Calculated properties

InAs(110) (bare), band of the In-O stretch of O bonded to In and Mo (mixed with the skeletal bend at Mo bonded to As, Cl and two O; skeletal bend at In bonded to three As and O; one mode per cell) at the reacting site after the step MoO2Cl2 → MoO2Cl* + Cl*, in-plane cell area of 1.6 nm² by GGA-PBEsol (remark: not checked against measurements; the product may have lower forms) -> infrared intensity (per cell, field normal to the surface) 1.4 km/mol
the gas-phase protolysis Si(OCH3)3(OH) + H2O → Si(OCH3)2(OH)2 + CH3OH by r²SCAN-D4//ωB97X-D3(BJ) -> reaction enthalpy at 298 K 2.5 kJ/mol
O1 Zn1, S<sub>O</sub>–Cu<sub>Zn</sub> pair, charge 0, spin 1/2, about Cs symmetry, nucleus: Cu with 3 O at 1.91 to 2.12 Å and 1 S at 2.22 Å, part of the defect and with the most spin by DD-PBE0 on HSE06 geometries (remark: transition-metal guests' couplings missed their lab check; much of the isotropic part may be the PAW potential's error; the orbital term is left out, and may be large) -> isotropic ⁶³Cu hyperfine coupling a -194 MHz
GaAlSb2 in P-4m2, Ir on Ga's site, an ordered alloy, in the growth that favours it most, with chemical potentials relative to the elements of -1.59 eV for Ir and -0.41 eV for Ga by r²SCAN+rVV10 with HSE06 band edges (remark: not checked against measurements) -> formation energy with Fermi level at valence band top (charge -1) 4.25 eV, formation energy with Fermi level at valence band top (charge -2) 5.52 eV, formation energy with Fermi level at valence band top (charge -3) 7.20 eV
an extra Sb atom in amorphous TaN, relaxed from the largest voids, mean over sites by PBEsol on r²SCAN geometries (remark: the same calculation in r2SCAN missed its lab check; a learned potential made the glass; an estimate, as the glass settled further at some sites; single hops understate the barrier to diffusion) -> solution energy at the easiest hop's saddle (against bulk Sb) 5.01 eV
fluorinated m-HfO<sub>2</sub>(-111) slab with 18.3 F atoms per nm² of surface, surface F atom (bonded to 2 Hf, and to Zr of the adsorbate; 0.8 Å below the adsorbate-free surface's top heavy atom) beside intact adsorbed ZrCl4, areal coverage of 0.76 per square nanometer by r²SCAN ΔSCF on r²SCAN+rVV10 geometries (remark: its lab check passed, but had no case like this; the surface is metastable, as it has a lower form; partly dissociated, with a bond stretched by over 18%) -> core-level F 1s binding energy (from the vacuum level of the adsorbate-free surface, calibrated to one measured line) 692.60 eV
tetragonal (P42/nmc) ZrO2 with Sr on 6.25% of the cation sites and Nb on 12.5% of the cation sites, stress-free, one quasi-random Zr26Nb4Sr2O64 cell by r²SCAN+rVV10 (remark: the tetragonal cell is distorted, and is tetragonal only on average) -> mean Bader charge of Nb 2.86 e, mean Bader charge of Zr 2.69 e, mean Bader charge of Sr 1.60 e, mean Bader charge of O -1.32 e
cubic Y2O3 in Ia-3, Fe on Y's site, charge +1, spin 2, on the Y site with 6 O at a mean 2.28 Å, about Ci symmetry, nucleus: Fe with 6 O at 1.94 to 2.26 Å, part of the defect and with the most spin by r²SCAN on HSE06 geometries (remark: transition-metal guests' couplings missed their lab check; the orbital term is left out, and may be large) -> isotropic ⁵⁷Fe hyperfine coupling a -9.82 MHz, axial ⁵⁷Fe hyperfine coupling b (A∥ = a + 2b) 3.04 MHz
gaseous PdBr, name: palladium monobromide by binary-encounter-Bethe (BEB) theory on G0W0 levels//ωB97X-D3(BJ) (remark: not checked against measurements) -> total electron-impact ionization cross section at 10 eV 0.216 Å², total electron-impact ionization cross section at 12 eV 1.21 Å², total electron-impact ionization cross section at 15 eV 3.15 Å², total electron-impact ionization cross section at 20 eV 5.69 Å², total electron-impact ionization cross section at 30 eV 8.71 Å², total electron-impact ionization cross section at 50 eV 10.8 Å²
gaseous AsFBr2, name: dibromofluoroarsine by binary-encounter-Bethe (BEB) theory on G0W0 levels//ωB97X-D3(BJ) (remark: not checked against measurements) -> electron energy at the peak of the ionization cross section 68 eV
Ru(CH<sub>2</sub>CHCHCH<sub>2</sub>)(CO)<sub>3</sub>(ads) → Ru(CH<sub>2</sub>CHCHCH<sub>2</sub>)(CO)<sub>2</sub>(ads) + CO(ads) on H-covered Ru(0001), initial H coverage 10.1 atoms nm⁻², in-plane cell area 1.59 nm² by optB88-vdW//rev-vdW-DF2 (remark: the same calculation in rev-vdW-DF2 missed its lab check on clean surfaces' barriers; the search may have missed a lower arrangement of the layer) -> energy of the transition state relative to the gas-phase reactant -2.89 eV, energy of the transition state less that on the clean surface, both relative to the gas 0.42 eV
hydroxylated rutile SnO2(110), with 4.7 terminal OH and 4.7 bridging OH per nm², reaction O-H* + O-Sn(OMe)3* → (O)2Sn(OMe)2* + MeOH (later ligand exchange; following O-H* + Sn(OMe)4 → O-Sn(OMe)3* + MeOH; the grafted Sn is bonded to one O and one OH of the surface), 1.29 nm² cell by HSE06-D3(BJ)//r²SCAN+rVV10 (remark: r2SCAN+rVV10 missed its lab check on barriers; a lower path may exist; sensitive to the slab's thickness; the starting surface has a lower form) -> activation barrier 0.53 eV, reverse barrier (from the adsorbed products) 0.36 eV, overall barrier (largest rise from any state to a later one, desorption included) 0.91 eV
Ga2 O3 in C2/m, (-201) cleavage, isostructural with β-Ga2O3, a > c > b, 104° between a and c, split at a 1.07 Å gap between atomic planes, exposing gallium on each side by r2SCAN meta-GGA (remark: on a k-mesh that may miss the band edges) -> calculated band gap (at a rigid opening of 1.4 Å) 0.69 eV, calculated band gap (at a rigid opening of 1.9 Å) 0.12 eV, calculated band gap (at a rigid opening of 2.6 Å) 0.00 eV, calculated band gap (at a rigid opening of 3.6 Å) 0.08 eV
zinc-blende GaSb in F-43m, Y on Ga's site, neutral, Y relaxed off the site, like an interstitial beside a vacancy, 1e20 defects/cm³ by PBEsol (partly with r²SCAN force constants) + T-matrix and Boltzmann transport (remark: the same calculation in r2SCAN missed its lab check; from a small supercell, whose images affect the defect strongly; the host's gap nearly or wholly closes in this functional) -> mean phonon-defect scattering rate from the mass change alone (0.5 THz) 0.0018 ns⁻¹, mean phonon-defect scattering rate from the mass change alone (1 THz) 0.057 ns⁻¹, mean phonon-defect scattering rate from the mass change alone (1.5 THz) 1.3 ns⁻¹, mean phonon-defect scattering rate from the mass change alone (2 THz) 1.2 ns⁻¹, mean phonon-defect scattering rate from the mass change alone (3 THz) 0.20 ns⁻¹
As1 Ga1, S<sub>As</sub>–C<sub>As</sub> pair, Cs geometry, charge q = 0 by PBEsol at r²SCAN's lattice -> mean distance from C to 4 Ga neighbours (for the defect's C, 64-site cell, one k-point) 2.045 Å, mean distance from S to 3 Ga neighbours (for the defect's S, 64-site cell, one k-point) 2.457 Å
Y- and P-codoped o-HfO<sub>2</sub> (Pca2₁), Y at 3.12% and P at 3.12% of the cation sublattice, zero stress, one Hf<sub>30</sub>YPO<sub>64</sub> SQS supercell, coherent switching path through the t-phase by r2SCAN meta-GGA (remark: the same calculation in r2SCAN+rVV10 missed its lab check; probably an upper bound; real films switch at far lower fields) -> intrinsic coercive field from the path's steepest slope (forward) 28.1 MV/cm, intrinsic coercive field from the path's steepest slope (backward) 10.7 MV/cm
Mg1 Se8 Zn7 in F-43m, Cu<sub>Zn</sub> defect, ordered alloy, Wyckoff position 4b, coordinated by 4 Se at an average distance of 2.47 Å by r²SCAN with HSE06 band edges + a polaron self-interaction correction (remark: such peaks were too low in GaN; this method missed its lab check on levels) -> emission peak if radiative (electron capture at charge 0) 1.10 eV
(0001) face of beta-Si<sub>3</sub>N<sub>4</sub> carrying 6.0 NH<sub>2</sub> sites and 6.0 NH sites per nm², band of the umbrella of CH3 bonded to C (6 modes per cell) at the reacting site after the step N-H* + Mo(NtBu)2(NMe2)2 → N-Mo(NtBu)2(NMe2)* + HNMe2, in-plane cell area of 1.5 nm² by GGA-PBEsol (remark: such values missed their lab check in r2SCAN+rVV10; the product may have lower forms) -> harmonic wavenumber (intensity-weighted mean) 1310 cm-1
reaction Al(CH3CH(CH2)CH3)Cl* → Al(CH3CH(CH2)CH3)* + Cl* on Al/Cu-terminated θ-CuAl2(101) by RPBE//rev-vdW-DF2 -> activation barrier from the adsorbed reactant 0.34 eV
4H-SiC in P6<sub>3</sub>mc, K<sub>C</sub> defect, polytype 4H, C h-site, defect charge +1, spin 2S = 2, no carrier-phonon scattering, orientational average by r²SCAN + T-matrix and Boltzmann transport (remark: this method missed its lab check on dopants that give free carriers; the defect's scattering is probably a little low; leaves out scattering by the defect's spin or reorientation) -> lattice thermal conductivity at 300 K (1e17 defects/cm³) 425 W/(m K), lattice thermal conductivity at 300 K (1e18 defects/cm³) 402 W/(m K), lattice thermal conductivity at 300 K (1e19 defects/cm³) 321 W/(m K), lattice thermal conductivity at 300 K (1e20 defects/cm³) 173 W/(m K)
bixbyite In2O3 in Ia-3, Tc on In's site, on the In site with 6 O neighbours at a mean 2.19 Å, net spin 1 μB at charge +3 and 2 μB at charge +2 by HISS (remark: such values missed their lab check) -> relaxation energy (charge +3, from the geometry of charge +2) 1.09 eV, Huang Rhys factor (charge +3, from the geometry of charge +2) 26, effective phonon energy (charge +3, along the +3/+2 configuration coordinate) 38 meV, relaxation energy (charge +2, from the geometry of charge +3) 1.17 eV, Huang Rhys factor (charge +2, from the geometry of charge +3) 30, effective phonon energy (charge +2, along the +3/+2 configuration coordinate) 35 meV
Al<sub>2</sub>O<sub>3</sub>/cation-terminated In<sub>0.5</sub>Ga<sub>0.5</sub>As(001), O atom (bonded to 1 Si at 1.70 Å, 1 Al at 1.88 Å and 1 In at 2.36 Å; bonded to the added Si; 0.4 Å into the amorphous Al2O3 from the interface) at a Ga dangling bond (backed by two As and one O) with Si in place of the Ga (charge 0; 0.2 Å into the In0.5Ga0.5As from the interface) in a stack by HSE06 ΔSCF (remark: atoms' shifts narrowly missed their lab check; one small model of the interface; the alloy is an ordered stand-in) -> core-level O 1s binding-energy shift (relative to the mean line inside the amorphous Al2O3 without the defect) -0.18 eV
rhombohedral BaTiO<sub>3</sub>, N<sub>i</sub> defect, dopant-favourable growth limit, μ_N − μ_N(elemental) = -1.03 eV by r²SCAN with HSE06 band edges (remark: a lower state may be missing; an unsure finite-size correction; not checked against measurements) -> formation energy with Fermi level at valence band top (charge +5) -0.54 eV
Zr(CH<sub>3</sub>O)(CH<sub>3</sub>)* on Al-terminated D0₂₃ (tI16) ZrAl<sub>3</sub>(110) by rev-vdW-DF2 -> net Bader charge on the adsorbate 0.17 e, work function change on adsorption (one adsorbate per 1.47 nm²) -0.37 eV, highest harmonic wavenumber of the adsorbate 2975 cm-1